Simulation summary

unsupported 6-cation-layer HfO2 (001) slab cleaved from the monoclinic P21/c phase, p(2×1), clean surfaces, 1 substitutional Nb at Hf sites with 1 N at O sites per 53 Å² cell, dopants in the second cation layer from the surface | one-shot HSE06 on r²SCAN+rVV10 orbitals and geometries (remark: the same calculation in r2SCAN+rVV10 missed its lab check) | segregation energy from the film center, negative if favorable -0.113 eV per Nb